Q: What does DFT-LDA give for As_Te (site 1 of 4) in ZrSeTe in Cm (1 out of 12)?
A: The density of states within about 0.4 eV of the Fermi level is 0.223 states/eV per atom.

Task: estimate the HISS result for L12 Ni3Ge in Pm-3m.
Answer: density of states within about 0.4 eV of the Fermi level 0.414 states/eV per atom

Q: What does GAM give for Nb₂MoRu₄Ag in P4/mmm?
A: The density of states within about 0.4 eV of the Fermi level is 0.803 states/eV per atom.

Task: estimate the DFT (PBEsol) result for Sc₈Hf₂Zr in P1̄.
Answer: density of states within about 0.4 eV of the Fermi level 1.503 states/eV per atom

Q: What does r2SCAN+rVV10 give for Hf_Zr in ZrTaCo₄ in F4̄3m (1 out of 4)?
A: The density of states within about 0.4 eV of the Fermi level is 1.037 states/eV per atom, the spin polarisation near the Fermi level is 2.47 %, the net spin moment of the cell is 19.83 μB and the largest spin moment on one atom is 1.436 μB.

Q: What does TM give for Cu_Co (site 1 of 4) in Co₇Ge₄ in P6̄m2 (1 out of 21)?
A: The density of states within about 0.4 eV of the Fermi level is 0.946 states/eV per atom, the spin polarisation near the Fermi level is -31.34 %, the net spin moment of the cell is 11.71 μB and the largest spin moment on one atom is 1.091 μB.

Task: estimate the r2SCAN+rVV10 result for As_Si in Ca₂Pd₃Si in R3̄m (1 out of 4).
Answer: density of states within about 0.4 eV of the Fermi level 0.363 states/eV per atom

Task: estimate the DFT (PBEsol) result for Cl_Te in Cu₂AlTeSe₂ in Cm (1 out of 6).
Answer: density of states within about 0.4 eV of the Fermi level 0.457 states/eV per atom

Task: estimate the HSE06 hybrid DFT result for Al substituting for Co in ScFeCo2C in P4/mmm (1 in 12).
Answer: density of states within about 0.4 eV of the Fermi level 0.213 states/eV per atom, spin polarisation near the Fermi level -30.03 %, net spin moment of the cell 27.93 μB and largest spin moment on one atom 2.467 μB

Q: What does r2SCAN meta-GGA give for Ag3Pd2Sn in C2?
A: The density of states within about 0.4 eV of the Fermi level is 0.334 states/eV per atom, the shear modulus (Hill average) is 32.28 GPa, the Young's modulus (Hill average) is 88.93 GPa, the energy of mixing from Pd5Sn and Ag5Sn in the R32 structure is -21.81 meV/atom, the Poisson's ratio (Hill average) is 0.378 and the longitudinal speed of sound in a polycrystal is 3.930 km/s.

Task: estimate the HISS result for Zn_Al in Ta₃Ru₄Al in P4/mmm (1 out of 4).
Answer: density of states within about 0.4 eV of the Fermi level 0.349 states/eV per atom

Task: estimate the rev-vdW-DF2 result for Sn_In (6-fold site) in In₃S₄ in I4₁/amd (1 out of 12).
Answer: density of states within about 0.4 eV of the Fermi level 0.263 states/eV per atom

Task: estimate the DFT (PBEsol) result for neutral Agᵢ in Ag₂GeTe₃ in Cm (30-atom supercell).
Answer: density of states within about 0.4 eV of the Fermi level 0.258 states/eV per atom

Task: estimate the OFR2 result for S substituting for Se in Hf4AlC2Se in P-6m2 (1 in 4).
Answer: density of states within about 0.4 eV of the Fermi level 0.247 states/eV per atom

Task: estimate the r2SCAN+SOC result for Au_Cu in L12 PdCu₃ in Pm3̄m (x_Au = 16.7%).
Answer: density of states within about 0.4 eV of the Fermi level 0.305 states/eV per atom

Q: What does r2SCAN meta-GGA give for neutral V_Sb (5-fold site) in CaSb₃ in C2/m (32-atom supercell)?
A: The density of states within about 0.4 eV of the Fermi level is 0.218 states/eV per atom.

Q: What does HISS give for a neutral Rh interstitial in SrRhGe2Si in I4mm (25-atom cell)?
A: The density of states within about 0.4 eV of the Fermi level is 0.319 states/eV per atom.

Task: estimate the r2SCAN+rVV10 result for Pd substituting for Ru (14-fold site) in Ru3AuAl4 in Pmmm (1 in 12).
Answer: density of states within about 0.4 eV of the Fermi level 0.210 states/eV per atom

Q: What does HISS give for a neutral Co-on-Mn antisite in Ti2MnIr2CoAl2 in P-4m2 (32-atom cell)?
A: The density of states within about 0.4 eV of the Fermi level is 0.144 states/eV per atom, the spin polarisation near the Fermi level is 94.35 %, the net spin moment of the cell is 8 μB and the largest spin moment on one atom is 4.113 μB.

Task: estimate the BEEF-vdW result for Co_Ni (site 1 of 2) in TiNi₃ in C2/m (1 out of 27) (remark: doubtful: the average over energy may be far from the value at the Fermi level itself, and can even change the other way).
Answer: density of states within about 0.4 eV of the Fermi level 0.464 states/eV per atom

Task: estimate the HSE06 hybrid DFT result for Zn_Au (next to 3 Au and 4 In) in Au₃In₄Bi₃ in P3m1 (1 out of 9).
Answer: density of states within about 0.4 eV of the Fermi level 0.342 states/eV per atom

Q: What does r2SCAN meta-GGA give for Cl_N in Mn₇PdN₂ in P4/mmm (1 out of 8)?
A: The density of states within about 0.4 eV of the Fermi level is 0.508 states/eV per atom, the spin polarisation near the Fermi level is -54.87 % and the largest spin moment on one atom is 4.051 μB.

Task: estimate the r2SCAN+SOC result for Sc₄GeTe₄ in C2/m.
Answer: density of states within about 0.4 eV of the Fermi level 0.133 states/eV per atom

Task: estimate the r2SCAN meta-GGA result for FeAuSb₄ in P2₁/c.
Answer: density of states within about 0.4 eV of the Fermi level 0.544 states/eV per atom